(11-20)-oriented Zr3C surface (R-3m, rhombohedral), 6.5 Å film; GGA-PBEsol; surface energy γ 2.17 J m-2